[DFT-PBEsol] SrCuNiZn₂ in Cmcm, on the lattice of SrNiAuZn2: lowest optical phonon at the zone centre (negative if imaginary) = 45.58 cm⁻¹
[DFT-PBEsol] ordered MgGa₁.₅Al₀.₅O₄ in R3m (remark: without LO-TO splitting): highest zone-center phonon frequency = 712 cm⁻¹
[DFT-r2SCAN] Si7C in P-4m2, -0.8% biaxial strain in the (110) plane: lattice constant a = 3.645 Å, lattice constant c = 10.34 Å, density = 2.521 g/cm³, mean distance to the nearest neighbour = 2.209 Å, shortest distance from Si to its first shell of neighbours = 2.068 Å, longest distance from Si to its first shell of neighbours = 2.300 Å
[DFT-r2SCAN] Au2ZnGeSe4 in I-42m: density = 7.156 g/cm³, mean distance to the nearest neighbour = 2.471 Å, lattice constant a = 5.684 Å, lattice constant c = 12.18 Å, mean distance from the Au site to its 4 nearest neighbours = 2.590 Å
[PBE0@PBE] alpha-anhydrous beryllium sulfate: theoretical band gap = 9.8 eV
[PET-OMat-S (machine-learned potential)] NiAg₂ in I4/mmm: lowest optical phonon at the zone centre (negative if imaginary) = 102.8 cm⁻¹
[DFT (LDA)] Ta2Nb2Pt in Cm, +3.6% uniaxial strain along [010]: density of states within about 0.2 eV of the Fermi level = 0.793 states/eV per atom, energy relative to the unstrained cell = 11.86 meV/atom, uniaxial stress, positive in tension = 5.853 GPa
[DFT-r2SCAN] Ba₂CaH₆ in P3̄m1: density = 3.662 g/cm³, mean distance to the nearest neighbour = 2.332 Å, lattice constant a = 6.181 Å, lattice constant c = 4.396 Å, mean distance from the Ca site to its 6 nearest neighbours = 2.228 Å
[mBEEF] CaZnTa₂N₂O₄ in I4̄2m: mean electron effective mass = 0.54 electron masses
[DFT-r2SCAN] CsBeBrCl2 in Cc, +1.2% uniaxial strain along [100]: energy relative to the unstrained cell = 0.251 meV/atom, uniaxial stress, positive in tension = 0.205 GPa
[DFT-PBEsol] Ga2SiSe in I-42d, -1% biaxial strain in the (100) plane: theoretical smallest direct gap = 1.002 eV
[DFT (LDA)] ordered Hf₀.₅Zr₀.₅STe in P3̄m1 (remark: without LO-TO splitting): highest zone-center phonon frequency = 320 cm⁻¹
[DFT-PBEsol] RbSrMg₄ in F4̄3m: formation energy = 0.1 eV per atom
[DFT-HSE06] O3-LiMoO₂: density of states within about 0.2 eV of the Fermi level = 0.183 states/eV per atom, mean Fermi velocity = 8.351 10⁵ m/s
[r²SCAN+rVV10] ordered TiNiCuIn₀.₅Al₀.₅ in P4̄m2: density of states within about 0.2 eV of the Fermi level = 0.488 states/eV per atom
[r²SCAN+D3(BJ)] TaNbO2I4 in Cm: volume = 27 Å³ per atom